First-principles data

| formula | symmetry | system | theory | remark | result |
|---|---|---|---|---|---|
| rhombohedral AgI₃ | R-3m | at 6 GPa | MS0 | - | atomic volume 32.4 Å3/atom |
| Mo3Pt5 | Pmm2 | +1.2% uniaxial strain along [100] | MEAM (force field) | - | atomic volume 14.9 Å3/atom |
| tetragonal Ti₄AuIn₃ | P4/mmm | - | hybrid DFT (HSE06) | doubtful: it includes the strain energy of another functional's geometry | ΔHf -0.24 eV per atom |
| cubic Sr₂AgBi | Pm-3m | - | DFT (r2SCAN) | doubtful | configurational energy (Fm-3m ordering taken as zero) 85.91 meV per atom |
| rhombohedral HfTi₂Cr₂N₅ | R3m | R3m order with 30% unlike pairs | hybrid DFT (HSE06) | not the ground state | net magnetic moment μ 0.44 μB/atom |
| monoclinic Pb₅Se₅O | C2/m | - | DFT-PBEsol | - | mean density of states in a window of roughly ±0.4 eV centred on EF 0.441 states/eV per atom |
| rhombohedral RaMoF₆ | R-3m | -1% biaxial strain in the (11-20) plane | DFT (r2SCAN) | - | out-of-plane strain normal to (11-20) 1.133 % |
| WMo₂S₆ | - | sheet, +3% biaxial strain in its plane | DFT-PBEsol | - | electron effective mass m* 0.34 m0 |